Computed values

## SrCa₃Pt₂Pd in R3̄m, rhombohedral, R-3m order with 25% unlike pairs
r2SCAN+SOC results
remark: doubtful: it includes the strain energy of another functional's geometry
relative energy taking the R3m atomic ordering with 50% unlike-species pairs as zero: 15.27 meV atom⁻¹